First-principles data

* K₂CaPbI₆ [Fm3̄m, no. 225]: HSE calculated band gap Eg 3.8 eV
* Hf₂NiSi₂ [C2/m, no. 12], +1.2% biaxial strain in the (001) plane: GGA-PBEsol V/N 15 Å^3/atom